Crystal, Space group, Case, Method, Remark, Result
HgZnSe₂, "P6₃mc, No. 186", -, HSE06 hybrid DFT, -, calculated smallest direct gap 0.843 eV
β-tin(IV) nitride, -, -, DFT (PBEsol), -, calculated gap between filled and empty levels 0.102 eV
(010) Ni₂GeSi surface, "Pmn2₁, No. 31", 5.3 Å film, DFT (PBE), -, density of states within about 0.2 eV of the Fermi level 0.762 states/eV per atom
GaAl₃P₃As, "Cm, No. 8", "V_P⁰ defect (next to 2 Al and 2 Ga), under -1% of biaxial strain in the (001) plane (on the ordered crystal's own axes), 32-atom cell", PW91, doubtful, net spin moment of the cell 0.190 μB; largest spin moment on one atom 0.019 μB
boehmite (HAlO₂), "Cmc2₁, No. 36", "two-dimensional (2D) nanosheet, 2 layers", r2SCAN+rVV10, -, ionization energy 6.06 eV
MnZnO₂, "P1, No. 1", "V_O⁰ defect (site 3 of 4), 32-atom cell", revPBE, -, net spin moment of the cell 0.000 μB; largest spin moment on one atom 4.336 μB
CuAl₂S₄, -, two-dimensional (2D) nanosheet, DFT (PBEsol), -, lattice constant a 3.543 Å; height between the outermost atoms 9.108 Å
MgCdSSe, "Pmm2, No. 25", "S_Se⁰ defect (site 1 of 3), 24-atom cell", DFT (PBEsol), -, mean outward shift of the defect site's first shell of neighbours -0.090 Å; largest shift of a host atom 0.092 Å